We ran HSE06 on neutral Cu on the U site (Cu_U) in Cu2Si2U (space group P4/nmm, no. 129) (relative to the pure elements, supercell of 30 atoms) (remark: doubtful: it includes the strain energy of another functional's geometry) and found that its formation energy is 4.1 eV.
We ran OFR2 on a neutral C vacancy in Sc4SnC2Se (space group P-6m2) (32-atom cell, from the pure elements) (remark: doubtful: it includes the strain energy of another functional's geometry) and found that its formation energy is 2.0 eV.
When Os at the Ru position (Os_Ru) in Ba2MgO6Ru (space group Fm-3m, no. 225) (1 out of 4) is calculated with r2SCAN+rVV10 (remark: not the ground state), the substitution energy is -1.5 eV.
When Au at the Pt position (Au_Pt) in a sheet of PdPtSTe3 (1 out of 4) is calculated with vdW-DF-cx (remark: doubtful: it includes the strain energy of another functional's geometry), the substitution energy is 1.1 eV.
We ran MACE-MPA-0 (machine-learned potential) on S at the O position (S_O) (next to 1 Nb and 2 Sc) in wolframite-type NbO4Sc (space group P2/c, no. 13) (1 out of 16) and found that its substitution energy is 4.4 eV.
We ran PBEsol on AgN2NaO4(100) (space group Fdd2, no. 43) (slab thickness = 9.6 Å) and found that its ionization energy is 5.6 eV.
When neutral interstitial W (W_i) in CuInO8W2 (space group P2, no. 3) (periodic cell with 24 atoms) is calculated with HSE06 (remark: doubtful: differences from other cells or methods may come from unequal k-meshes, smearings or other settings), the largest spin moment on one atom is 1.002 μB.
When CrRbSe2(11-20) (space group R-3m, no. 166) (slab thickness = 7.6 Å) is calculated with PBEsol+DMFT, the computed band gap is 0.3 eV.